DFT results

formula & space group & case & theory & result & experiment \\
\hline
LiCaBi & Pnma, no. 62 & - & r2SCAN+rVV10 & average volume per atom 25.6 Å³ per atom & - \\
K$_2$NiF$_5$ & P4/mmm, no. 123 & element: Ni & r2SCAN+U+V & average U value from linear response theory with r²SCAN 6.21 eV; average intersite interaction V with the ligands from r2SCAN linear-response theory 1.14 eV & - \\
thorium oxide sulfide & P4/nmm, no. 129 & - & DFT-HSE06 & magnetic moment per atom 0.00 μB/atom & - \\
ThOF2 & P63/mmc & - & r2SCAN+rVV10 & E$_{form}$ -4.40 eV atom⁻¹ & ThOF2 (phase not stated): formation enthalpy = -1665.2 kJ/mol (298 K) \\